rev-vdW-DF2 predicts that CHCHCCCH adsorbed on Co/Si-terminated CoSi2(110) (remark: the surface itself rearranges) has a nearest surface Si distance from adsorbate C of 1.87 Å, a nearest surface Co distance from adsorbate C of 1.97 Å, a C-H bond length of the adsorbed species of 1.10 Å and a longest C-C bond length in the adsorbate of 1.48 Å. rev-vdW-DF2 gives CH3-precovered (7.9 nm⁻²), Si-terminated TaSi2(10-12) with adsorbed CH2 (A = 1.53 nm²) (remark: the surface itself rearranges; an adsorbed state may be short-lived; the layer has a lower arrangement that the search missed) a nearest surface Si distance from adsorbate C of 1.90 Å, a nearest surface Ta distance from adsorbate C of 2.49 Å, a nearest surface Ta distance from adsorbate H of 2.08 Å and a maximum C-H bond length within the adsorbate of 1.16 Å.